Computed values

According to r²SCAN, TiRhP (space group P-62m) has an Im ε_inter at ħω = 0.5 eV of 58, an Im ε_inter at ħω = 0.75 eV of 51, an Im ε_inter at ħω = 1 eV of 34, an Im ε_inter at ħω = 1.25 eV of 29, an Im ε_inter at ħω = 1.5 eV of 34 and an Im ε_inter at ħω = 2 eV of 17.
According to r²SCAN, MnRhSi (space group Ima2, No. 46) has an average Bader volume per Mn atom of 10.9 Å³, an average Bader volume per Rh atom of 17.4 Å³ and an average Bader volume per Si atom of 12.9 Å³.
According to r2SCAN+U, FeInNpO6 (space group P42nm) has a hull distance of 15 meV atom⁻¹, a D_calc of 7.43 g/cm³ and an energy of formation including the spin-orbit interaction of -2.399 eV per atom.
According to r²SCAN, CaY2Cu6 (space group P6/mmm, No. 191) has an average volume per atom of 18.5 Å3/atom.
According to r²SCAN, Fr2PtH6 (space group Fm-3m, No. 225) has a principal component of the electric field gradient at the francium site of 0.00 ×10²¹ V/m², a principal component of the electric field gradient at the platinum site of 0.00 ×10²¹ V/m², a principal component of the electric field gradient at the hydrogen site of 1.30 ×10²¹ V/m², an electric field gradient asymmetry η at the hydrogen nucleus of 0.00, an absolute value of the nuclear quadrupole coupling constant of hydrogen of 0.090 MHz and a highest NQR transition frequency for H of 0.068 MHz.
At the r²SCAN level, CaAg4Ga2 (space group P4_2/mnm, No. 136) shows an average volume per atom of 19.4 Å3/atom.
At the r²SCAN level, MgTa2Ru3 (space group P4/mmm, No. 123) shows a L* of 79, an a* of -1, a b* (CIELAB color) of 0.00 and a metric chroma C*ab of 1.
At the r2SCAN+rVV10 shifted to the HSE06 gap level, C2H5Cl3O (space group Pca21) shows a direct absorption onset at α = 1 μm⁻¹ of 6.26 eV, a calculated E_onset − Eg of 0.05 eV, a direct absorption onset at α = 10 μm⁻¹ of 7.12 eV, a linear absorption coefficient (direct transitions, 589 nm) of 0.00 per μm and a photovoltaic efficiency limit of a 0.5 μm film from direct optical transitions of 0.0 %.
According to r²SCAN, Nb3V2W2 (space group C2/m, No. 12) has an optical dielectric constant (real part, 633 nm) of -2.7 and an imaginary dielectric function ε2(633 nm) of 26.
At the r²SCAN level, HfMn4Ga (space group F-43m, No. 216) shows a ΔHf of -0.08 eV per atom.
At the r2SCAN+rVV10 shifted to the HSE06 gap level, Rb3Na2Cl3F2 (space group I4/mmm, No. 139) shows a direct absorption onset at α = 1 μm⁻¹ of 6.51 eV, a calculated E_onset − Eg of 0.27 eV, a direct absorption onset at α = 10 μm⁻¹ of 7.40 eV, a linear absorption coefficient (direct transitions, 589 nm) of 0.00 per μm and a photovoltaic efficiency limit of a 0.5 μm film from direct optical transitions of 0.0 %.
At the r²SCAN level, Sc2Pt2Al (space group C2/c) shows a C_abs/V of a small sphere in water (400–700 nm) of 19 μm²/μm³ and a C_abs/V of a small sphere in water (700–1350 nm) of 5.9 μm²/μm³.
At the r²SCAN level, Fe5Zn4 (space group I4/mmm) shows a resistivity × MFP, worst axis of 11.6 ×10⁻¹⁶ Ω m² and a transport spin polarisation of 70 %.
At the r²SCAN level, TiPdAs (space group Pnma) shows a bare plasma frequency ωpl of 1.61 eV, a square root of the mean-square Fermi velocity of 2.36 ×10⁵ m/s, a bulk resistivity × electron mean free path of 48.0 ×10⁻¹⁶ Ω m², a smallest intraband plasma frequency of 1.55 eV, a largest principal plasma frequency of 1.72 eV and a ρλ product along the best axis of 41.3 ×10⁻¹⁶ Ω m².
At the r²SCAN level, Mg5TiZn6 (space group Cmmm, No. 65) shows a modulus of elasticity in shear of 32.1 GPa, a tensile modulus of 82.7 GPa, a Poisson coefficient of 0.29, a D_calc of 4.62 g/cm³, an inverse volume compressibility of 65.8 GPa and a universal anisotropic index of 3.8.
According to r2SCAN+rVV10 shifted to the HSE06 gap, K2BaO2 (space group P-3m1, No. 164) has a direct absorption onset at α = 1 μm⁻¹ of 4.18 eV, a calculated E_onset − Eg of 0.42 eV, a direct absorption onset at α = 10 μm⁻¹ of 4.53 eV, a linear absorption coefficient (direct transitions, 589 nm) of 0.00 per μm and a photovoltaic efficiency limit of a 0.5 μm film from direct optical transitions of 0.0 %.